DFT results

## galena (PbS) (Fm-3m), (001) surface, 18.0 Å film
WC results
electron affinity (EA): 3.49 eV
experiment: PbS (Fm-3m): electron affinity 4.6 eV (300 K)

## cubic Cs2SiF6(110) (No. 225), 12.5-Å-thick slab
r2SCAN meta-GGA results
electron affinity (EA): 0.71 eV

## Zn5SeTe4 (R3m), (11-20) surface, 6.4 Å film
DFT (PBEsol) results
electron affinity (EA): 3.77 eV

## rock salt LiH(110), 14.2-Å-thick slab
DFT (PBE) results
electron affinity (EA): 1.37 eV